Computed values

formula, symmetry, case, method, remark, result
AlOs, "Pm-3m, #221", "free-standing [100] nanowire (d = 0.96 nm), 16 atoms/cell, cell formula Al8Os8, 300 K, I ∥ wire axis", PBEsol + non-self-consistent spin-orbit coupling on rescaled r2SCAN geometries, not checked against measurements; partly reconstructed from the ideal cut, ballistic conductance 8.74 G₀; ballistic conductance per cross-sectional area 0.944 ×10¹⁵ S/m²; ratio to the bulk's ballistic conductance per area 0.778; ratio to the bulk's conductivity (at the same constant relaxation time) 0.428
amorphous Ga-Zn oxide (Ga:Zn = 5:1), -, "O atom (bonded to 3 Ga; 3.19 Å from the defect) at interstitial H (charge +1; as a hydroxyl; nearest metals Ga at 2.3 Å, Ga at 2.4 Å, Ga at 2.6 Å, Zn at 2.6 Å and Ga at 3.1 Å)", HSE06 on r2SCAN geometries, such values missed their lab check; a learned potential made the glass, quadrupole coupling C_Q of ¹⁷O 6.91 MHz
reaction Sn(CH3)4(g) + SiH3N(CH3)2(g) → Sn(N(CH3)2)(CH3)3(g) + SiH3CH3(g) (ligand exchange), -, -, transition-state theory with Eckart tunneling on PW6B95-D3(BJ)//ωB97X-D3(BJ), not checked against measurements, "log10 of the rate constant in cm³ molecule⁻¹ s⁻¹ (100 °C, high-pressure limit) -39.2; log10 of the rate constant in cm³ molecule⁻¹ s⁻¹ (200 °C, high-pressure limit) -34.3; log10 of the rate constant in cm³ molecule⁻¹ s⁻¹ (300 °C, high-pressure limit) -31.1; log10 of the rate constant in cm³ molecule⁻¹ s⁻¹ (400 °C, high-pressure limit) -28.8"
"2H-MoSe2:Br (P63/mmc, [Br] = 6.7×10²⁰ cm⁻³, 2.08% of Se sites)", -, "bulk layered structure, periodically repeated neutral impurities, r2SCAN+rVV10 lattice of the pure host, spin-orbit coupling not included", TASK on r2SCAN+rVV10 geometries, not checked against measurements; its carriers are neither clearly free nor bound; the conduction band edge is ill-defined, shift on doping of the fourth-lowest level into which the conduction band edge splits (majority spin) 0.038 eV; spectral weight of the fourth-lowest level into which the conduction band edge splits (majority spin) 13 %
amorphous indium zinc oxide with an atomic In:Zn ratio of 1:1, -, "O atom (bonded to 2 In and 1 Zn; to 2 In and 2 Zn without the defect; 3.47 Å from the defect) at an O vacancy with one H 2.0 Å away (charge -1; as H on metal; the missing O was bonded to 1 In and 3 Zn; the metals nearest to the vacant site are In at 1.6 Å, Zn at 1.9 Å, Zn at 2.1 Å, Zn at 2.6 Å and Zn at 3.3 Å)", DFT-r2SCAN, "not checked against measurements; a learned potential made the glass; it may ionize in a larger cell; metals trap two of the electrons, and in HSE06 such forms are almost never as stable as charge +1; without the cell's charged background, about 0.2 eV higher per unit of positive charge; with the core hole its sign may differ", initial-state O 1s binding-energy shift (relative to its element's mean in the defect-free film) -0.21 eV; initial-state O 1s binding-energy shift (relative to the same atom without the defect) -0.34 eV
bixbyite In2O3, Ia-3, "Ag on In's site, on the In site with 6 O neighbours at a mean 2.18 Å, net spin 1 μB at charge +1 and 0 μB at charge 0, in a metastable form at charge 0", DFT-r2SCAN, "a lower electronic state was found; such barriers missed their lab check, and real ones can be far lower", Marcus capture barrier (electron capture at charge +1) 0.01 eV
amorphous gallium zinc oxide with an atomic Ga:Zn ratio of 1:1, -, "O atom (bonded to 2 Ga and 2 Zn; 2.59 Å from the defect) at an O vacancy (charge +2; the missing O was bonded to 2 Ga and 1 Zn; nearest metals Ga at 1.8 Å, Zn at 2.5 Å, Ga at 2.6 Å, Ga at 2.7 Å and Ga at 3.4 Å)", DFT-r2SCAN, such values missed their lab check; a learned potential made the glass; includes a lasting rearrangement of the glass, quadrupole coupling C_Q of ¹⁷O -4.14 MHz; field-gradient asymmetry η 0.48
B3-type Al0.75Sc0.25N with cation-site occupancies of 8.33% Zn and 8.33% Zr, -, "cell and ions relaxed to zero stress, single Al28Sc12Zr4Zn4N48 SQS cell", r2SCAN+rVV10, -, effective coordination number of Zr 3.9; mean bond length of Zr 2.059 Å; effective coordination number of N 3.8; mean bond length of N 1.960 Å
ordered Mg0.5Zn0.5Se, "P-4m2, #115", "niobium dopant on a magnesium site, alloy with an ordered atomic arrangement", DFT-HSE06, -, lowest stable charge 0.00 e
adsorbed Ta monomer at a type-B step (triangular microfacet) on Al(111), -, -, r2SCAN+rVV10, "this method missed its lab check on metal adatoms; one such structure, met by chance", "adsorption energy from the free atom, once it has entered or rearranged the surface -8.630 eV"
CoCl2* on Al/Co-terminated CoAl(110) precovered with 6.6 H*/nm², -, supercell area of 0.91 nm², rev-vdW-DF2, -, shortest bond from adsorbate Co to surface Co 2.26 Å; shortest bond from adsorbate Co to surface Al 2.43 Å; shortest bond from adsorbate Cl to surface Co 2.30 Å; shortest bond from adsorbate Cl to surface Al 2.54 Å; longest Co-Cl bond length within the adsorbate 2.21 Å
zincblende indium(III) phosphide, "F-43m, #216", "interstitial hydrogen atom, charge 0, spin 1/2, about C3v symmetry, nucleus: In with 4 P at 2.55 to 2.56 Å, 4.23 Å from the atom with the most spin, mean of 3 alike", DFT-HSE06, this charge is never the stable one; the isotropic part lacks core polarization, principal ¹¹⁵In hyperfine value (smallest in size) 143 MHz; principal ¹¹⁵In hyperfine value (middle in size) 146 MHz; principal ¹¹⁵In hyperfine value (largest in size) 164 MHz